Calculated properties

| compound | symmetry | case | experimental value | theory | remark | result |
|---|---|---|---|---|---|---|
| tetragonal AuMgBa2 (110) | P4/mmm | 8.5 Å thick film | - | hybrid DFT (HSE06) | - | DOS within ~0.2 eV of EF 0.980 states/eV per atom |
| monoclinic Ga3In4P7 | Cm | neutral V_In (site 1 of 4), vs. pure elements, 42 atoms/cell | - | SOGGA11 | doubtful: it includes the strain energy of another functional's geometry | formation energy E_f 3.6 eV |
| tetragonal Zn2Au2La (100) | I4/mmm | 8.2 Å thick film | - | BEEF-vdW | - | DOS within ~0.2 eV of EF 0.627 states/eV per atom |
| orthorhombic Ni5GeAs2 (001) | Immm | 11.2 Å thick film | - | HISS | - | DOS within ~0.2 eV of EF 0.336 states/eV per atom |
| orthorhombic Cu5Pt2Ge | Pbam | Pd_Pt, sublattice concentration 1/8 | - | hybrid DFT (HSE06) | - | substitutional energy 0.0 eV |
| Ga4NbVP2O16 | I-4 | - | - | SG4 | - | mixing enthalpy with respect to P-4 Ga2VPO8 and P-4 Ga2NbPO8 -0.129 meV atom⁻¹ |
| monoclinic ZrTl2Cl4Br2 | C2/m | - | - | WC | - | harmonic mean of the directional hole effective masses 1.413 m_0; G_Hill 3.79 GPa; polycrystalline Young's modulus (Hill) 10.44 GPa; Poisson's ratio (Voigt–Reuss–Hill average) 0.376; longitudinal wave velocity of the polycrystalline aggregate 1.939 km/s |
| tetragonal Co2Mo2W (110) | I4mm | 10.9 Å thick film | - | r²SCAN+rVV10 | - | DOS within ~0.2 eV of EF 0.736 states/eV per atom; spin polarization P close to the Fermi level -30.36 %; largest on-site spin moment 1.651 Bohr magnetons |
| orthorhombic W2MgO6 | Pmn2_1 | N_O (site 1 of 4), sublattice concentration 1/24 | - | DFT-PBEsol | - | substitutional energy 2.4 eV |
| orthorhombic MnCaOS (100) | Cmc2_1 | 9.4 Å thick film | - | DFT (r2SCAN) | not the ground state | largest on-site spin moment 4.085 Bohr magnetons |
| tetragonal NiNb4P | P4/mcc | - | - | DFT (r2SCAN) | - | mean atomic volume 16 Å³/atom |
| tetragonal ditantalum silicide | I4/mcm | Pb_Si, sublattice concentration 1/8 | - | r²SCAN+rVV10+SOC | - | DOS within ~0.4 eV of EF 0.508 states/eV per atom |
| monoclinic Ga3Al2InPAs5 | Cm | - | - | PET-OMat-S (machine-learned potential) | - | mean atomic volume 24 Å³/atom |
| monoclinic Mg2SeTe | Cm | Sb_Se (site 2 of 2), sublattice concentration 1/12 | - | DD-r²SCANH | doubtful | calculated largest Eg near the Fermi energy 1.844 eV |
| monoclinic Zn2HgSe3 (010) | Cc | 18.5 Å thick film | - | Stillinger-Weber (force field) | - | surface energy per unit area 0.7 J m⁻² |
| monoclinic CuGdS2 (100) | P2_1/c | 12.5 Å thick film | - | HSE12s | - | ionization potential (IP) 5.0 eV |
| CuAg3Mo2Te8 | F222 | - | - | SG4 | doubtful: it includes the strain energy of another functional's geometry | formation enthalpy 0.0 eV atom⁻¹ |
| tetragonal In5PdZr | P4/mmm | neutral In_i, vs. pure elements, 28 atoms/cell | - | hybrid DFT (HSE06) | doubtful: it includes the strain energy of another functional's geometry | formation energy E_f 2.2 eV |
| tetragonal GaAlCu2Ir2Zr2 | P-4m2 | - | - | DFT (r2SCAN) | - | mean atomic volume 16 Å³/atom |
| gadolinium titanate pyrochlore | - | - | ordered moment = 1.9 μB (pyrochlore, for Gd, 0.25 K, less ordered Gd sublattice (1/4 of sites), 4-k model, neutron diffraction) | TASK | - | largest on-site spin moment 6.742 Bohr magnetons |
| cubic Bi4Ba3O12 | Im-3 | neutral O_i, 38 atoms/cell | - | DFT (LDA) | - | DOS within ~0.4 eV of EF 0.097 states/eV per atom |
| tetragonal AlPd8 | I4/mmm | - | - | MEAM (force field) | - | elastic tensor component C44 66.07 GPa; Poisson's ratio (Voigt–Reuss–Hill average) 0.390; longitudinal wave velocity of the polycrystalline aggregate 4.722 km/s; polycrystalline transverse sound velocity 2.008 km/s; Debye temperature (elastic) 278.1 K |
| davemaoite (calcium metasilicate) | Pm-3m | Co_Ca, 25% Co-doped | - | TASK | doubtful: the cell's symmetry or starting geometry may have kept it from a lower structure | largest on-site spin moment 2.758 Bohr magnetons |
| cubic calcium hexafluorozirconate (001) | - | 12.8 Å thick film | - | HSE03 | - | ionization potential (IP) 10.8 eV |
| trigonal Sc2LaNO2 (11-20) | P-3m1 | 9.7 Å thick film | - | SevenNet-l3i5 (machine-learned potential) | - | surface energy per unit area 1.0 J m⁻² |
| BaTiS4 | C2/c | (001) surface, 13.9 Å film | - | r²SCAN+D3(BJ) | - | ionization potential (IP) 5.4 eV |
| orthorhombic CuPd3Y4 | Pmm2 | Sr_Y (next to 7 Pd), sublattice concentration 1/16 | - | DFT-PBEsol | - | DOS within ~0.4 eV of EF 0.671 states/eV per atom |
| tetragonal Ga4La9 | I4/m | - | - | hybrid DFT (HSE06) | - | DOS within ~0.4 eV of EF 0.737 states/eV per atom |
| tetragonal YCaSe2F (100) | P4/nmm | 5.9 Å thick film | - | r²SCAN+D3(BJ)-ATM | doubtful: the cell's symmetry or starting geometry may have kept it from a lower structure | electron affinity (EA) 4.7 eV |
| tetragonal AgZr4Hf | P4/mmm | neutral V_Hf, vs. pure elements, 24 atoms/cell | - | r²SCAN+rVV10+SOC | - | formation energy E_f 2.5 eV |
| L21 SnCo2Mn | - | vanadium atom occupying a Co lattice site, sublattice concentration 1/16 | - | DFT-PBEsol | doubtful | DOS within ~0.4 eV of EF 0.499 states/eV per atom; spin polarization P close to the Fermi level 34.44 %; M_tot per cell 36.31 Bohr magnetons; largest on-site spin moment 3.165 Bohr magnetons |
| tetragonal magnesium aluminate | I4_1/amd | Pt_Al, sublattice concentration 1/8 | - | N12 | - | substitutional energy 8.1 eV |